Computed values

* amorphous InGaZnO₄ quenched at 3 K/ps, H atom (of a hydroxyl; nearest O at 0.973 and 2.37 Å; its O has Zn at 2.05 Å (which has 5 O), Zn at 2.08 Å (5 O), In at 2.34 Å (5 O)) at interstitial H (charge +1; as a hydroxyl; nearest metals Zn at 2.5 Å, Zn at 2.6 Å, In at 2.7 Å, Zn at 2.9 Å and Zn at 3.0 Å): HSE06 on r2SCAN geometries (remark: such values missed their lab check, which had only other elements; a learned potential made the glass) quadrupole coupling C_Q of ²H 0.283 MHz, field-gradient asymmetry η 0.04